Q: What does r2SCAN+rVV10 give for (Dy, H) co-doped rutile TiO2 (1 Ti-site Dy and 1 interstitial H in 8 f.u.) (most stable of the configurations tested, unstressed P1 structure, axes as in ideal rutile with a ≤ b) (remark: this method missed its lab check; the cell is polar, so this may be a frozen ferroelectric's response; undoped rutile TiO2 comes out much too soft)?
A: The soft-mode frequency along a is 181 cm-1, the soft-mode frequency along b is 181 cm-1, the soft-mode frequency along c is 108 cm-1, the soft-mode share of the ionic permittivity along a is 0.56, the soft-mode share of the ionic permittivity along b is 0.51 and the soft-mode share of the ionic permittivity along c is 0.28.

Task: estimate the PBEsol result for the rutile modification of TiO2 ((111)-oriented film, in-plane lattice fixed to that of IrO2, space group Cm (No. 8), axes as in undistorted rutile, chosen so that a ≤ b) (remark: the same calculation in r2SCAN+rVV10 missed its lab check; functionals disagree on whether it's polar; the cell is polar, so this may be a frozen ferroelectric's response; its symmetry isn't settled; r2SCAN+rVV10 missed a lab check of how strain shifts anatase's soft mode; undoped rutile TiO2 comes out much too soft).
Answer: soft-mode frequency along a 34 cm-1, soft-mode frequency along b 34 cm-1, soft-mode frequency along c 15 cm-1, soft-mode share of the ionic permittivity along a 0.19, soft-mode share of the ionic permittivity along b 0.19 and soft-mode share of the ionic permittivity along c 0.21

Task: estimate the PBEsol result for anatase TiO2 ((100) film at -2% biaxial strain, space group Imma, the ideal anatase cell's axes) (remark: the same calculation in r2SCAN+rVV10 missed its lab check; r2SCAN+rVV10 missed a lab check of how strain shifts anatase's soft mode).
Answer: soft-mode frequency along a 178 cm-1, soft-mode frequency along b 269 cm-1, soft-mode frequency along c 350 cm-1, soft-mode share of the ionic permittivity along a 0.89, soft-mode share of the ionic permittivity along b 0.66 and soft-mode share of the ionic permittivity along c 0.99

Q: What does PBEsol give for a rutile (110) TiO2/HfO2 SL (alternating layers 3 and 1 cation planes thick, no external stress, space group Pm, ideal rutile setting with a ≤ b) (remark: the same calculation in r2SCAN+rVV10 missed its lab check; the rutile cell can't hold a distortion that may lower it; the cell is polar, so this may be a frozen ferroelectric's response; undoped rutile TiO2 comes out much too soft)?
A: The soft-mode frequency along a is 141 cm-1, the soft-mode frequency along b is 141 cm-1, the soft-mode frequency along c is 66 cm-1, the soft-mode share of the ionic permittivity along a is 0.65, the soft-mode share of the ionic permittivity along b is 0.65 and the soft-mode share of the ionic permittivity along c is 0.33.

Q: What does PBEsol give for RP-phase Ca2SnO4 (stress-free, space group Pbca, the ideal Ruddlesden-Popper cell's axes a ≤ b) (remark: the same calculation in r2SCAN+rVV10 missed its lab check)?
A: The soft-mode frequency along a is 235 cm-1, the soft-mode frequency along b is 235 cm-1, the soft-mode frequency along c is 197 cm-1, the soft-mode share of the ionic permittivity along a is 0.10, the soft-mode share of the ionic permittivity along b is 0.10 and the soft-mode share of the ionic permittivity along c is 0.38.

Task: estimate the PBEsol result for anatase TiO2 with 2 Ga for Ti and 1 O vacancy in 16 formula units (lowest arrangement found, stress-free, space group P2/m, the ideal anatase cell's axes a ≤ b) (remark: the same calculation in r2SCAN+rVV10 missed its lab check).
Answer: soft-mode frequency along a 256 cm-1, soft-mode frequency along b 226 cm-1, soft-mode frequency along c 315 cm-1, soft-mode share of the ionic permittivity along a 0.54, soft-mode share of the ionic permittivity along b 0.56 and soft-mode share of the ionic permittivity along c 0.32

Task: estimate the r2SCAN+rVV10 result for the rutile modification of TiO2 ((101) film strained 50% of the way to the lattice of RhO2, space group P21/c, the ideal rutile cell's axes) (remark: this method missed its lab check; r2SCAN+rVV10 missed a lab check of how strain shifts anatase's soft mode; undoped rutile TiO2 comes out much too soft).
Answer: soft-mode frequency along a 114 cm-1, soft-mode frequency along b 130 cm-1, soft-mode frequency along c 114 cm-1, soft-mode share of the ionic permittivity along a 0.63, soft-mode share of the ionic permittivity along b 0.96 and soft-mode share of the ionic permittivity along c 0.48

Task: estimate the LDA result for perovskite SrTiO3 with 1 Hf for Ti in 4 formula units ((001) film at +1% biaxial strain, space group P1, pseudocubic axes a ≤ b) (remark: the same calculation in r2SCAN+rVV10 missed its lab check; for one orientation of the dopants; the cell is polar, so this may be a frozen ferroelectric's response; r2SCAN+rVV10 missed a lab check of how strain shifts anatase's soft mode; omits the quantum motion that keeps real SrTiO3 non-polar).
Answer: soft-mode frequency along a 140 cm-1, soft-mode frequency along b 42 cm-1, soft-mode frequency along c 123 cm-1, soft-mode share of the ionic permittivity along a 0.16, soft-mode share of the ionic permittivity along b 0.17 and soft-mode share of the ionic permittivity along c 0.13